Al6NAsSb4 (C2), Bi substituting for Sb (site 1 of 4), 1 in 16 by WC (remark: doubtful: it includes the strain energy of another functional's geometry) → ΔE_sub 0.7 eV